GGA-PBEsol run on tetragonal SSeZn2 [#115] (remark: doubtful: it includes the strain energy of another functional's geometry) finished: mixing enthalpy with respect to F-43m ZnS and F-43m ZnSe = 9.869 meV atom⁻¹
DFT-LDA run on Zn4Se3S [P-43m] finished: mixing enthalpy with respect to F-43m ZnS and F-43m ZnSe = 7.374 meV atom⁻¹
r²SCAN run on Zn4SeS3 [P-43m] (remark: doubtful: it includes the strain energy of another functional's geometry) finished: mixing enthalpy with respect to F-43m ZnS and F-43m ZnSe = 7.737 meV atom⁻¹